DFT results

1. Ti2Na5F13 (C2/m, No. 12): r²SCAN shifted to the HSE06 gap long-wavelength index of refraction 1.50, clamped-ion dielectric permittivity ε(∞) 2.24, 589 nm refractive index 1.51, zero-frequency electronic birefringence Δn(0) 0.020, birefringence at 589 nm 0.021, Abbe no. 51
2. PmNd2Li3Se6 (C2/m, No. 12): r²SCAN shifted to the HSE06 gap long-wavelength index of refraction 2.50, clamped-ion dielectric permittivity ε(∞) 6.24, 589 nm refractive index 2.70, zero-frequency electronic birefringence Δn(0) 0.107, birefringence at 589 nm 0.141, direct absorption edge (α = 1 μm⁻¹) 3.12 eV
3. Ba3AlBi3 (Cmce): r²SCAN+rVV10 shifted to the HSE06 gap long-wavelength index of refraction 3.33, clamped-ion dielectric permittivity ε(∞) 11.1, 589 nm refractive index 3.76, zero-frequency electronic birefringence Δn(0) 0.166, birefringence at 589 nm 0.222, direct absorption edge (α = 1 μm⁻¹) 1.04 eV
4. SbS2H (Pnma, No. 62): r²SCAN+rVV10 shifted to the HSE06 gap long-wavelength index of refraction 2.89, clamped-ion dielectric permittivity ε(∞) 8.35, 589 nm refractive index 3.22, zero-frequency electronic birefringence Δn(0) 0.489, birefringence at 589 nm 0.707, direct absorption edge (α = 1 μm⁻¹) 2.79 eV